Relaxed structures from a DFT study of Ar on Mo's site at the 1/2⟨111⟩ 71° mixed dislocation in Mo (Im-3m)

They can include metastable forms and reference structures, such as a clean host or a free molecule. Learned potentials proposed many of the starting structures, and made any amorphous part.

The defect in the dipole's cell (ArMo608), relaxed in PBEsol with the first 414 atoms held:
609
Lattice="37.2058 0 -0.4518 1.2365 31.0146 0.4354 0 0 8.1315" pbc="T T T"
Mo 36.503 13.11 -0.17
Mo 25.064 1.937 -0.149
Mo 32.927 1.933 -0.083
Mo 28.993 4.07 -0.117
Mo 36.82 4.25 -0.085
Mo 21.181 4.267 -0.144
Mo 25.13 6.333 -0.12
Mo 32.86 6.316 -0.112
Mo 17.371 6.608 -0.111
Mo 28.992 8.49 -0.117
Mo 36.648 8.634 -0.127
Mo 21.357 8.67 -0.1
Mo 32.789 10.741 -0.128
Mo 25.204 10.775 -0.101
Mo 21.506 13.174 -0.055
Mo 13.905 9.036 0.001
Mo 17.725 11.089 -0.047
Mo 14.124 13.567 0.037
Mo 17.855 15.637 0.018
Mo 10.41 11.468 0.111
Mo 10.399 15.875 0.106
Mo 6.924 9.01 0.228
Mo 6.688 13.537 0.182
Mo 2.95 15.581 0.2
Mo 22.271 30.952 0.219
Mo 3.434 6.584 0.337
Mo 3.089 11.046 0.273
Mo 3.693 2.279 0.429
Mo 7.634 4.643 0.438
Mo 38.205 30.953 0.424
Mo 7.77 0.3 0.521
Mo 15.705 0.194 0.643
Mo 11.747 2.535 0.604
Mo 19.779 2.158 0.719
Mo 15.888 4.507 0.737
Mo 11.963 6.821 0.708
Mo 35.569 2.031 0.842
Mo 31.592 4.093 0.797
Mo 23.794 4.17 0.767
Mo 27.705 6.286 0.785
Mo 35.445 6.386 0.794
Mo 19.969 6.503 0.786
Mo 31.546 8.502 0.784
Mo 23.896 8.584 0.795
Mo 16.336 8.886 0.841
Mo 27.727 10.72 0.792
Mo 35.31 10.815 0.764
Mo 20.198 10.967 0.831
Mo 16.582 13.432 0.902
Mo 20.321 15.509 0.894
Mo 5.072 28.987 0.946
Mo 9.275 9.206 1.041
Mo 12.848 11.391 0.952
Mo 9.16 13.642 1.036
Mo 12.898 15.846 0.98
Mo 16.654 17.957 0.961
Mo 9.136 18.08 1.014
Mo 5.331 20.204 1.024
Mo 12.914 20.298 0.997
Mo 16.745 22.435 0.993
Mo 9.094 22.517 1.004
Mo 5.196 24.632 0.994
Mo 12.935 24.733 1.003
Mo 16.847 26.849 1.021
Mo 9.049 26.926 0.991
Mo 12.955 29.146 1.013
Mo 5.542 11.198 1.137
Mo 5.418 15.718 1.07
Mo 6.079 6.699 1.244
Mo 1.978 8.735 1.219
Mo 1.771 13.242 1.159
Mo 2.253 4.361 1.279
Mo 2.436 0.066 1.365
Mo 6.379 2.417 1.367
Mo 10.411 0.344 1.469
Mo 10.405 4.759 1.465
Mo 18.37 0.067 1.57
Mo 22.428 2.039 1.639
Mo 14.434 2.425 1.569
Mo 37.691 15.438 1.589
Mo 26.396 4.1 1.68
Mo 34.199 4.157 1.712
Mo 18.549 4.379 1.656
Mo 30.28 6.28 1.691
Mo 22.553 6.41 1.687
Mo 14.726 6.717 1.691
Mo 26.442 8.519 1.693
Mo 34.1 8.553 1.686
Mo 18.83 8.77 1.719
Mo 30.258 10.707 1.687
Mo 22.694 10.862 1.719
Mo 15.277 11.234 1.798
Mo 19.039 13.299 1.776
Mo 19.135 17.845 1.843
Mo 11.562 9.219 1.891
Mo 11.65 13.653 1.893
Mo 7.902 15.827 1.942
Mo 15.384 15.757 1.855
Mo 11.649 18.09 1.903
Mo 15.437 20.244 1.889
Mo 7.852 20.278 1.916
Mo 3.993 22.384 1.915
Mo 11.648 22.529 1.905
Mo 7.78 24.703 1.9
Mo 15.511 24.686 1.909
Mo 3.821 26.769 1.873
Mo 11.648 26.949 1.905
Mo 7.714 29.086 1.871
Mo 15.577 29.082 1.937
Mo 7.973 11.368 1.982
Mo 4.231 13.387 2.03
Mo 4.138 17.908 1.959
Mo 0.83 6.478 2.149
Mo 4.482 8.855 2.097
Mo 0.609 10.919 2.105
Mo 1.02 2.149 2.216
Mo 4.919 4.491 2.198
Mo 8.834 6.815 2.218
Mo 5.109 0.192 2.293
Mo 9.07 2.532 2.331
Mo 13.05 0.301 2.416
Mo 17.114 2.289 2.507
Mo 13.177 4.653 2.495
Mo 36.503 13.11 2.54
Mo 25.064 1.937 2.562
Mo 32.927 1.933 2.628
Mo 28.993 4.07 2.593
Mo 36.82 4.25 2.625
Mo 21.181 4.267 2.567
Mo 25.13 6.333 2.59
Mo 32.86 6.316 2.599
Mo 17.371 6.608 2.6
Mo 28.992 8.49 2.594
Mo 36.648 8.634 2.584
Mo 21.357 8.67 2.61
Mo 32.789 10.741 2.583
Mo 25.204 10.775 2.61
Mo 13.905 9.036 2.712
Mo 17.725 11.089 2.663
Mo 21.506 13.174 2.656
Mo 14.124 13.567 2.748
Mo 17.855 15.637 2.729
Mo 2.414 28.87 2.735
Mo 10.41 11.467 2.822
Mo 10.399 15.875 2.816
Mo 6.629 18.014 2.839
Mo 14.158 18.044 2.789
Mo 2.826 20.1 2.846
Mo 17.947 20.157 2.78
Mo 10.383 20.311 2.812
Mo 6.541 22.465 2.813
Mo 14.199 22.5 2.805
Mo 2.604 24.541 2.802
Mo 18.088 24.609 2.811
Mo 10.36 24.739 2.807
Mo 6.441 26.862 2.786
Mo 14.244 26.919 2.819
Mo 10.339 29.147 2.796
Mo 6.924 9.01 2.939
Mo 6.688 13.537 2.893
Mo 2.95 15.581 2.911
Mo 18.212 28.98 2.86
Mo 22.271 30.952 2.93
Mo 3.434 6.584 3.047
Mo 3.089 11.046 2.983
Mo 3.693 2.279 3.139
Mo 7.634 4.643 3.148
Mo 38.205 30.953 3.135
Mo 7.77 0.3 3.232
Mo 11.747 2.535 3.315
Mo 15.705 0.194 3.353
Mo 19.779 2.158 3.43
Mo 15.888 4.507 3.448
Mo 11.963 6.821 3.419
Mo 31.592 4.093 3.508
Mo 23.794 4.17 3.477
Mo 27.705 6.286 3.495
Mo 35.445 6.386 3.505
Mo 19.969 6.503 3.497
Mo 31.546 8.502 3.495
Mo 23.896 8.584 3.505
Mo 27.727 10.72 3.502
Mo 35.31 10.815 3.475
Mo 20.198 10.967 3.542
Mo 35.569 2.031 3.553
Mo 16.336 8.886 3.552
Mo 16.582 13.432 3.612
Mo 20.321 15.509 3.605
Mo 12.848 11.391 3.662
Mo 9.16 13.642 3.746
Mo 12.898 15.846 3.691
Mo 16.654 17.957 3.672
Mo 9.136 18.08 3.725
Mo 5.331 20.204 3.735
Mo 12.914 20.298 3.707
Mo 16.745 22.435 3.704
Mo 9.094 22.517 3.714
Mo 5.196 24.632 3.704
Mo 12.935 24.733 3.714
Mo 16.847 26.849 3.732
Mo 9.049 26.926 3.701
Mo 5.072 28.987 3.657
Mo 12.955 29.146 3.724
Mo 9.274 9.205 3.752
Mo 5.542 11.198 3.848
Mo 5.418 15.718 3.78
Mo 1.978 8.735 3.929
Mo 1.771 13.242 3.869
Mo 2.253 4.361 3.99
Mo 6.079 6.699 3.954
Mo 2.436 0.066 4.075
Mo 6.379 2.417 4.078
Mo 10.411 0.344 4.179
Mo 10.405 4.759 4.176
Mo 18.37 0.067 4.28
Mo 22.428 2.039 4.349
Mo 14.434 2.425 4.279
Mo 37.691 15.438 4.299
Mo 26.396 4.1 4.39
Mo 34.199 4.157 4.423
Mo 18.549 4.379 4.367
Mo 30.28 6.28 4.402
Mo 22.553 6.41 4.398
Mo 14.726 6.717 4.402
Mo 26.442 8.519 4.404
Mo 34.1 8.553 4.396
Mo 18.83 8.77 4.429
Mo 30.258 10.707 4.397
Mo 22.694 10.862 4.429
Mo 15.277 11.234 4.509
Mo 19.039 13.299 4.487
Mo 11.562 9.219 4.602
Mo 11.65 13.653 4.603
Mo 15.384 15.757 4.565
Mo 19.135 17.845 4.553
Mo 11.649 18.09 4.613
Mo 15.437 20.244 4.6
Mo 7.852 20.278 4.627
Mo 3.993 22.384 4.626
Mo 11.648 22.529 4.616
Mo 7.78 24.703 4.61
Mo 15.511 24.686 4.619
Mo 3.821 26.769 4.584
Mo 11.648 26.949 4.616
Mo 7.714 29.086 4.581
Mo 15.577 29.082 4.647
Mo 7.973 11.368 4.693
Mo 4.231 13.387 4.741
Mo 7.902 15.827 4.653
Mo 4.138 17.908 4.669
Mo 4.482 8.855 4.808
Mo 0.609 10.919 4.816
Mo 1.02 2.149 4.926
Mo 4.919 4.491 4.909
Mo 0.83 6.478 4.86
Mo 8.834 6.815 4.928
Mo 5.109 0.192 5.004
Mo 9.07 2.532 5.041
Mo 13.05 0.301 5.126
Mo 17.114 2.289 5.218
Mo 13.177 4.653 5.205
Mo 25.064 1.937 5.272
Mo 32.927 1.933 5.338
Mo 28.993 4.07 5.304
Mo 36.82 4.25 5.336
Mo 21.181 4.267 5.277
Mo 25.13 6.333 5.301
Mo 32.86 6.316 5.309
Mo 17.371 6.608 5.31
Mo 28.992 8.49 5.304
Mo 36.648 8.634 5.294
Mo 21.357 8.67 5.321
Mo 32.788 10.741 5.293
Mo 25.204 10.775 5.32
Mo 36.503 13.11 5.251
Mo 13.905 9.036 5.422
Mo 17.725 11.089 5.374
Mo 21.506 13.174 5.366
Mo 17.855 15.637 5.439
Mo 2.414 28.87 5.445
Mo 10.41 11.467 5.532
Mo 14.124 13.567 5.459
Mo 10.399 15.875 5.527
Mo 14.158 18.044 5.5
Mo 17.947 20.157 5.49
Mo 10.383 20.311 5.522
Mo 6.541 22.465 5.524
Mo 14.199 22.5 5.516
Mo 2.604 24.541 5.512
Mo 18.088 24.609 5.522
Mo 10.36 24.739 5.518
Mo 6.441 26.862 5.497
Mo 14.244 26.919 5.529
Mo 10.339 29.147 5.507
Mo 6.924 9.01 5.649
Mo 6.688 13.537 5.603
Mo 2.95 15.581 5.621
Mo 6.629 18.014 5.55
Mo 2.826 20.1 5.556
Mo 18.212 28.98 5.57
Mo 22.271 30.952 5.64
Mo 3.089 11.046 5.694
Mo 3.693 2.279 5.85
Mo 3.434 6.584 5.758
Mo 38.205 30.953 5.845
Mo 7.77 0.3 5.942
Mo 7.634 4.642 5.859
Mo 11.747 2.535 6.025
Mo 15.705 0.194 6.064
Mo 19.779 2.158 6.14
Mo 11.963 6.821 6.129
Mo 31.592 4.093 6.218
Mo 23.794 4.17 6.188
Mo 15.888 4.507 6.158
Mo 27.705 6.286 6.206
Mo 35.445 6.386 6.215
Mo 19.969 6.503 6.207
Mo 31.546 8.502 6.205
Mo 23.896 8.584 6.216
Mo 27.727 10.72 6.213
Mo 35.31 10.815 6.185
Mo 35.569 2.031 6.263
Mo 16.336 8.886 6.262
Mo 20.198 10.967 6.252
Mo 16.582 13.432 6.323
Mo 20.321 15.509 6.315
Mo 12.848 11.39 6.373
Mo 12.898 15.846 6.401
Mo 16.654 17.957 6.382
Mo 9.136 18.08 6.435
Mo 5.331 20.204 6.445
Mo 12.914 20.298 6.418
Mo 16.745 22.435 6.415
Mo 9.094 22.517 6.425
Mo 5.196 24.632 6.415
Mo 12.935 24.733 6.424
Mo 16.847 26.849 6.442
Mo 9.049 26.926 6.412
Mo 5.072 28.987 6.367
Mo 12.955 29.146 6.434
Mo 9.274 9.206 6.463
Mo 9.16 13.642 6.457
Mo 5.418 15.718 6.491
Mo 1.978 8.735 6.64
Mo 5.542 11.198 6.558
Mo 1.771 13.242 6.58
Mo 2.253 4.361 6.7
Mo 6.079 6.699 6.665
Mo 2.436 0.066 6.786
Mo 6.379 2.417 6.789
Mo 10.411 0.344 6.89
Mo 10.405 4.758 6.887
Mo 18.37 0.067 6.991
Mo 14.434 2.425 6.99
Mo 37.691 15.438 7.009
Mo 22.428 2.039 7.06
Mo 26.396 4.1 7.101
Mo 34.199 4.157 7.134
Mo 18.549 4.379 7.078
Mo 30.28 6.28 7.113
Mo 22.553 6.41 7.109
Mo 14.726 6.717 7.113
Mo 26.442 8.519 7.115
Mo 34.1 8.553 7.107
Mo 18.83 8.77 7.14
Mo 30.258 10.707 7.108
Mo 22.694 10.862 7.14
Mo 15.277 11.234 7.22
Mo 19.039 13.299 7.198
Mo 11.562 9.219 7.313
Mo 11.65 13.653 7.314
Mo 15.384 15.757 7.276
Mo 19.135 17.845 7.264
Mo 11.649 18.09 7.324
Mo 15.437 20.244 7.311
Mo 7.852 20.278 7.338
Mo 3.993 22.384 7.337
Mo 11.648 22.529 7.327
Mo 7.78 24.703 7.321
Mo 15.511 24.686 7.33
Mo 3.821 26.769 7.295
Mo 11.648 26.949 7.327
Mo 7.714 29.086 7.292
Mo 7.973 11.368 7.404
Mo 7.902 15.827 7.364
Mo 4.138 17.908 7.38
Mo 15.577 29.082 7.358
Mo 4.482 8.855 7.519
Mo 0.609 10.919 7.527
Mo 4.231 13.387 7.452
Mo 1.02 2.149 7.637
Mo 4.919 4.491 7.62
Mo 0.83 6.478 7.571
Mo 8.834 6.815 7.639
Mo 5.109 0.192 7.715
Mo 13.05 0.301 7.837
Mo 9.07 2.532 7.752
Mo 17.114 2.289 7.929
Mo 13.177 4.653 7.916
Mo 14.158 18.044 8.211
Mo 17.947 20.157 8.201
Mo 10.383 20.311 8.233
Mo 6.541 22.465 8.235
Mo 14.199 22.5 8.227
Mo 2.604 24.541 8.223
Mo 18.088 24.609 8.233
Mo 10.36 24.739 8.229
Mo 6.441 26.862 8.208
Mo 14.244 26.919 8.24
Mo 2.414 28.87 8.156
Mo 10.339 29.147 8.218
Mo 6.629 18.014 8.261
Mo 2.826 20.1 8.267
Mo 18.212 28.98 8.281
Mo 32.737 15.192 -0.163
Mo 28.991 12.927 -0.117
Mo 25.259 15.264 -0.064
Mo 21.602 17.72 0.012
Mo 25.371 19.777 -0.008
Mo 21.816 22.247 0.07
Mo 25.923 24.279 0.123
Mo 22.089 26.638 0.139
Mo 26.2 28.603 0.23
Mo 30.264 26.254 0.336
Mo 30.233 30.677 0.324
Mo 34.265 28.603 0.424
Mo 34.571 24.322 0.538
Mo 35.095 19.823 0.639
Mo 35.223 15.299 0.716
Mo 31.481 17.366 0.744
Mo 31.353 21.719 0.68
Mo 27.686 1.875 0.777
Mo 31.505 12.936 0.771
Mo 23.985 13.061 0.825
Mo 27.742 15.171 0.802
Mo 27.797 19.631 0.837
Mo 24.063 17.583 0.886
Mo 20.444 20.051 0.958
Mo 24.305 22.128 0.956
Mo 1.458 22.283 1.017
Mo 20.672 24.513 1.006
Mo 1.184 26.657 0.96
Mo 1.665 17.777 1.081
Mo 24.745 26.51 1.062
Mo 20.86 28.86 1.071
Mo 24.93 30.831 1.146
Mo 28.897 28.492 1.196
Mo 28.639 24.349 1.298
Mo 32.872 30.72 1.27
Mo 37.208 24.435 1.449
Mo 33.013 26.382 1.368
Mo 36.949 28.741 1.361
Mo 37.553 19.973 1.512
Mo 33.691 22.013 1.521
Mo 33.954 17.477 1.599
Mo 30.302 1.874 1.704
Mo 26.481 12.972 1.708
Mo 34.012 13.005 1.658
Mo 30.241 15.138 1.677
Mo 26.527 17.463 1.74
Mo 30.207 19.533 1.657
Mo 22.785 15.382 1.769
Mo 22.918 19.928 1.839
Mo 26.715 21.951 1.822
Mo 19.285 22.348 1.89
Mo 23.268 24.408 1.91
Mo 19.46 26.751 1.935
Mo 27.432 26.405 2.041
Mo 23.522 28.731 1.999
Mo 27.59 30.724 2.089
Mo 31.577 28.49 2.175
Mo 35.533 30.827 2.206
Mo 31.808 24.175 2.284
Mo 35.722 26.528 2.301
Mo 36.156 22.166 2.392
Mo 36.41 17.632 2.465
Mo 32.668 19.636 2.497
Mo 28.991 12.928 2.594
Mo 32.737 15.188 2.55
Mo 25.255 15.257 2.644
Mo 28.995 17.352 2.6
Mo 29.063 21.835 2.627
Mo 21.604 17.719 2.724
Mo 25.357 19.773 2.708
Mo 21.813 22.246 2.785
Mo 25.894 24.304 2.837
Mo 22.089 26.637 2.849
Mo 26.188 28.618 2.946
Mo 30.233 30.679 3.036
Mo 30.257 26.285 3.055
Mo 34.262 28.604 3.136
Mo 34.555 24.316 3.245
Mo 35.095 19.826 3.346
Mo 35.224 15.3 3.425
Mo 31.367 21.785 3.403
Mo 27.687 1.875 3.488
Mo 31.505 12.934 3.481
Mo 23.987 13.062 3.536
Mo 27.738 15.169 3.51
Mo 31.479 17.371 3.453
Mo 27.791 19.613 3.542
Mo 24.065 17.581 3.593
Mo 20.442 20.049 3.667
Mo 24.308 22.128 3.672
Mo 1.454 22.282 3.727
Mo 20.672 24.515 3.716
Mo 1.183 26.658 3.671
Mo 1.665 17.777 3.791
Mo 24.748 26.515 3.778
Mo 20.861 28.86 3.782
Mo 28.677 24.255 3.859
Mo 28.892 28.492 3.907
Mo 24.934 30.826 3.859
Mo 32.873 30.721 3.981
Mo 33.005 26.374 4.067
Mo 36.948 28.741 4.07
Mo 37.552 19.971 4.222
Mo 33.707 22.007 4.238
Mo 37.211 24.437 4.158
Mo 33.95 17.474 4.31
Mo 30.302 1.873 4.415
Mo 26.482 12.971 4.42
Mo 34.012 13.005 4.369
Mo 30.242 15.14 4.392
Mo 30.233 19.528 4.368
Mo 22.784 15.381 4.481
Mo 26.522 17.449 4.456
Mo 26.733 21.977 4.518
Mo 22.918 19.933 4.555
Mo 19.29 22.348 4.603
Mo 23.268 24.403 4.623
Mo 19.46 26.751 4.646
Mo 27.443 26.399 4.738
Mo 23.519 28.731 4.712
Mo 27.593 30.723 4.802
Mo 31.573 28.49 4.887
Mo 35.533 30.827 4.917
Mo 31.807 24.186 4.999
Mo 35.724 26.529 5.007
Mo 36.159 22.162 5.1
Mo 36.411 17.631 5.173
Mo 32.674 19.636 5.207
Mo 29.094 21.808 5.239
Mo 28.991 12.928 5.304
Mo 32.739 15.185 5.26
Mo 28.988 17.35 5.304
Mo 25.256 15.259 5.354
Mo 21.604 17.721 5.433
Mo 25.365 19.77 5.41
Mo 21.806 22.246 5.495
Mo 25.916 24.3 5.543
Mo 22.089 26.638 5.56
Mo 26.197 28.607 5.659
Mo 30.233 30.676 5.748
Mo 30.242 26.253 5.774
Mo 34.259 28.602 5.844
Mo 34.581 24.316 5.948
Mo 35.223 15.301 6.138
Mo 35.098 19.818 6.06
Mo 31.393 21.756 6.109
Mo 27.686 1.875 6.199
Mo 31.505 12.935 6.193
Mo 23.986 13.063 6.248
Mo 27.741 15.167 6.224
Mo 31.473 17.378 6.168
Mo 24.06 17.582 6.307
Mo 27.808 19.62 6.255
Mo 20.442 20.051 6.381
Mo 24.332 22.126 6.39
Mo 1.456 22.283 6.44
Mo 20.672 24.513 6.429
Mo 1.183 26.658 6.381
Mo 1.665 17.776 6.502
Mo 28.597 24.242 6.471
Mo 24.752 26.509 6.487
Mo 20.859 28.86 6.493
Mo 28.896 28.485 6.616
Mo 24.932 30.829 6.571
Mo 32.872 30.72 6.692
Mo 33.019 26.379 6.771
Mo 36.949 28.741 6.781
Mo 37.552 19.972 6.932
Mo 37.209 24.434 6.87
Mo 33.952 17.477 7.019
Mo 33.723 22.001 6.953
Mo 30.302 1.873 7.126
Mo 26.482 12.973 7.13
Mo 34.013 13.003 7.08
Mo 30.24 15.14 7.099
Mo 30.225 19.54 7.076
Mo 22.785 15.38 7.191
Mo 26.518 17.444 7.164
Mo 26.741 21.916 7.204
Mo 22.923 19.927 7.262
Mo 19.283 22.348 7.314
Mo 23.275 24.409 7.33
Mo 27.454 26.377 7.45
Mo 19.461 26.75 7.356
Mo 23.522 28.729 7.42
Mo 27.593 30.721 7.511
Mo 31.574 28.483 7.598
Mo 35.532 30.827 7.627
Mo 31.954 24.178 7.708
Mo 35.727 26.531 7.719
Mo 36.156 22.164 7.815
Mo 36.411 17.631 7.886
Mo 32.665 19.639 7.928
Mo 28.99 17.358 8.018
Ar 29.174 22.376 8.006
